Computed values

formula  symmetry  theory  longest distance from Os to its first shell of neighbours [Å]
Nb11Os  Immm  r2SCAN meta-GGA  2.817